HSE06+D3(BJ) run on SOCl₂ (No. 11), under 4 GPa finished: calculated band-gap energy = 4.1 eV
r2SCAN meta-GGA run on TlSbTeO₆ (No. 149), +1% equibiaxial strain in (0001) finished: V/N = 17 A^3/atom